{"compound": "bare Cu(111) surface", "system": "reaction [C5H7O2]* + HfCp2Cl2 → Cl* + [C5H7O2]Hf(C5H5)2Cl* (HfCp2Cl2 = dichlorobis(cyclopentadienyl)hafnium) at a full inhibitor layer of acetylacetone (enol) (bound by Hacac → C5H7O2* + ½ H2; 2.7 per nm²), 10 Pa gas pressure, 1.48 nm² cell", "method": "transition-state theory on optB88-vdW//r²SCAN+rVV10", "remark": "not checked against measurements; a higher saddle may lie on the way; a product has no bond to the surface, and might desorb; an unconfirmed saddle; with estimated vibrations", "log10 of the back-reaction rate constant in s⁻¹ at 250 °C": -1.9}
{"compound": "amorphous Ta₂O₅ film surface with an areal OH density of 4.7/nm²", "system": "reaction O-H* + Hf(NMe2)4 → O-Hf(NMe2)3* + HNMe2 (Hf(NMe2)4 = tetrakis(dimethylamido)hafnium) at a full inhibitor layer of acetylacetone (enol) (bound by Hacac + OH* → C5H7O2* + H2O; 3.1 per nm²), less one molecule per cell,, 10 Pa gas pressure, 1.27 nm² cell", "method": "transition-state theory on ωB97M-V//r²SCAN+rVV10", "remark": "not checked against measurements; one patch of a glass that a learned potential made; other bonds change too; the slab has a lower form; with estimated vibrations", "log10 of the back-reaction rate constant in s⁻¹ at 250 °C": 7.8, "250 °C desorption rate constant of the gaseous product, as log10(k/s⁻¹)": 12.7, "log10 of the reactive uptake coefficient at 250 °C": 0.0}
{"compound": "methylated amorphous SiO2 (a model of SiOCH), with 2.8 Si-CH3 and 1.4 OH per nm²", "system": "reaction O-H* + Ir(acac)3 → O-Ir(acac)2* + Hacac (Ir(acac)3 = tris(acetylacetonato)iridium) at a full inhibitor layer of (dimethylamino)trimethylsilane (bound by SiMe3(NMe2) + H* → SiC3H9* + C2H7N; 0.7 per nm²), 1.45 nm² cell, gas at 10 Pa", "method": "transition-state theory on rev-vdW-DF2//r²SCAN+rVV10", "remark": "not checked against measurements; one patch of a glass that a learned potential made; the slab may have a lower form; with estimated vibrations", "log10 of the back-reaction rate constant in s⁻¹ at 250 °C": 5.1, "activation energy from the local Arrhenius slope for gaseous product desorption at 250 °C [eV]": 1.46, "250 °C desorption rate constant of the gaseous product, as log10(k/s⁻¹)": 3.8}
{"compound": "AlN(0001), with NH2 on three in four of the top Al atoms and NH3 on the rest, carrying the product of N-H* + Mo(NtBu)2(NMe2)2 → N-Mo(NtBu)2(NMe2)* + HNMe2", "system": "reaction Mo(NtBu)2(NMe2)* + H2 → MoH(NtBu)2* + HNMe2, 10 Pa gas pressure, 1.00 nm² cell", "method": "transition-state theory on rev-vdW-DF2//r²SCAN+rVV10", "remark": "not checked against measurements; the polar slab has an unscreened field; the precursor's own reaction is doubtful; the reference surface relaxed to a lower form", "log10 of the back-reaction rate constant in s⁻¹ at 250 °C": 0.6, "log10 of the reactive uptake coefficient at 250 °C": -18.8}